Compound, Case, Method, Remark, Energy of two hydroxyls relative to the intact molecule [eV]
one added water molecule (whole or as two hydroxyls) in amorphous InGaZnO4 of low density (5.24 g/cm³), "at a site beside a void where it rests at charge 0 as two hydroxyls, with O bonded to Ga at 1.89 Å, In at 2.20 Å, and O bonded to Zn at 2.11 Å, Zn at 2.12 Å, In at 2.28 Å", HSE, "a learned potential made the glass; not checked against measurements, and a related check on crystals missed; one site in one model; includes a lasting rearrangement of the glass", -0.18
single water molecule incorporated molecularly or as two hydroxyl groups in amorphous indium gallium zinc oxide (In:Ga:Zn = 2:1:1), "at a site beside a void where it rests at charge 0 as two hydroxyls, with O bonded to Zn at 1.97 Å, Zn at 2.04 Å, Ga at 2.08 Å, and O bonded to Zn at 2.01 Å, In at 2.23 Å, In at 2.35 Å", HISS, "a learned potential made the glass; not checked against measurements, and a related check on crystals missed; one site in one model; includes a lasting rearrangement of the glass", -1.12
one added water molecule (whole or as two hydroxyls) in amorphous In-Ga oxide (In:Ga = 3:1), "at a site beside a void where it rests at charge 0 as two hydroxyls, with O bonded to In at 2.08 Å, In at 2.18 Å, and O bonded to Ga at 2.02 Å, In at 2.11 Å", DD-PBE0, "a learned potential made the glass; not checked against measurements, and a related check on crystals missed; one site in one model", -0.38
one added water molecule (whole or as two hydroxyls) in amorphous In-Zn oxide (In:Zn = 1:5), "at a site beside a void where it rests at charge 0 as two hydroxyls, with O bonded to Zn at 2.05 Å, Zn at 2.06 Å, Zn at 2.21 Å, and O bonded to Zn at 1.95 Å, Zn at 2.01 Å, Zn at 2.05 Å", HSE06 (relaxed in HSE06), "a learned potential made the glass; not checked against measurements, and a related check on crystals missed; one site in one model; includes a lasting rearrangement of the glass", -0.75
one added water molecule (whole or as two hydroxyls) in amorphous In-Ga oxide (In:Ga = 1:5), "at a site beside a void where it rests at charge 0 as two hydroxyls, with O bonded to Ga at 1.96 Å, Ga at 2.25 Å, In at 2.31 Å, and O bonded to Ga at 1.91 Å, Ga at 1.96 Å", HSE, "a learned potential made the glass; not checked against measurements, and a related check on crystals missed; one site in one model", -0.33
one added water molecule (whole or as two hydroxyls) in amorphous In-Ga-Zn oxide (In:Ga:Zn = 2:1:2), "at a site beside a void where it rests at charge 0 as two hydroxyls, with O bonded to Zn at 2.09 Å, In at 2.25 Å, In at 2.29 Å, and O bonded to Zn at 1.95 Å, In at 2.30 Å", DD-PBE0, "a learned potential made the glass; not checked against measurements, and a related check on crystals missed; one site in one model", -0.12
one added water molecule (whole or as two hydroxyls) in amorphous In2O3, "at a site beside a void where it rests at charge 0 as two hydroxyls, with O bonded to In at 2.18 Å, In at 2.22 Å, In at 2.27 Å, and O bonded to In at 2.19 Å, In at 2.20 Å, In at 2.35 Å", HSE06 (relaxed in HSE06), "a learned potential made the glass; not checked against measurements, and a related check on crystals missed; one site in one model", -0.11
single water molecule incorporated molecularly or as two hydroxyl groups in amorphous indium gallium zinc oxide (In:Ga:Zn = 10:1:1), "at a site beside a void where it rests at charge 0 as two hydroxyls, with O bonded to In at 2.26 Å, In at 2.32 Å, In at 2.33 Å, and O bonded to In at 2.15 Å, In at 2.18 Å", HSE06 (relaxed in HSE06), "a learned potential made the glass; not checked against measurements, and a related check on crystals missed; one site in one model", -0.80
one added water molecule (whole or as two hydroxyls) in amorphous In-Zn oxide (In:Zn = 2:1), "at a site beside a void where it rests at charge 0 as two hydroxyls, with O bonded to In at 2.19 Å, In at 2.22 Å, In at 2.29 Å, and O bonded to In at 2.14 Å, In at 2.22 Å, In at 2.50 Å", HISS, "a learned potential made the glass; not checked against measurements, and a related check on crystals missed; one site in one model", -0.37
single water molecule incorporated molecularly or as two hydroxyl groups in amorphous indium gallium zinc oxide (In:Ga:Zn = 3:1:1), "at a site beside a void where it rests at charge 0 as a whole molecule, with O bonded to In at 2.33 Å, In at 2.59 Å", r²SCAN, "a learned potential made the glass; not checked against measurements, and a related check on crystals missed; one site in one model", 0.01
one added water molecule (whole or as two hydroxyls) in amorphous In-Ga oxide (In:Ga = 2:1), "at a site beside a void where it rests at charge 0 as a whole molecule, with O bonded to In at 2.39 Å", HSE06 (relaxed in HSE06), "a learned potential made the glass; not checked against measurements, and a related check on crystals missed; one site in one model", 0.02
one added water molecule (whole or as two hydroxyls) in amorphous In-Ga-Zn oxide (In:Ga:Zn = 2:3:1), "at a site beside a void where it rests at charge 0 as two hydroxyls, with O bonded to Ga at 1.92 Å, In at 2.26 Å, and O bonded to Ga at 1.85 Å, In at 2.28 Å", DD-PBE0, "a learned potential made the glass; not checked against measurements, and a related check on crystals missed; one site in one model", -0.99
single water molecule incorporated molecularly or as two hydroxyl groups in amorphous indium gallium zinc oxide (In:Ga:Zn = 2:1:3), "at a site beside a void where it rests at charge 0 as two hydroxyls, with O bonded to Zn at 1.97 Å, Zn at 2.08 Å, In at 2.26 Å, and O bonded to Ga at 1.84 Å, Zn at 2.04 Å", HSE06 (relaxed in HSE06), "a learned potential made the glass; not checked against measurements, and a related check on crystals missed; one site in one model", -0.25
one added water molecule (whole or as two hydroxyls) in amorphous Ga-Zn oxide (Ga:Zn = 1:1), "at a site beside a void where it rests at charge 0 as two hydroxyls, with O bonded to Ga at 2.01 Å, Zn at 2.10 Å, Ga at 2.14 Å, and O bonded to Ga at 2.01 Å, Zn at 2.04 Å", HSE, "a learned potential made the glass; not checked against measurements, and a related check on crystals missed; one site in one model", -0.22
"water impurity in amorphous Ga2O3 (one extra H2O, in molecular form or as two OH groups)", "at a site beside a void where it rests at charge 0 as two hydroxyls, with O bonded to Ga at 1.89 Å, Ga at 1.92 Å, and O bonded to Ga at 1.93 Å, Ga at 2.14 Å", HISS, "a learned potential made the glass; not checked against measurements, and a related check on crystals missed; one site in one model", -1.04
single water molecule incorporated molecularly or as two hydroxyl groups in amorphous indium gallium zinc oxide (In:Ga:Zn = 5:1:3), "at a site beside a void where it rests at charge 0 as two hydroxyls, with O bonded to In at 2.11 Å, Zn at 2.12 Å, In at 2.28 Å, and O bonded to Zn at 2.13 Å, In at 2.28 Å, Zn at 2.37 Å, Zn at 2.50 Å", HSE06 (relaxed in HSE06), "a learned potential made the glass; not checked against measurements, and a related check on crystals missed; one site in one model", -0.88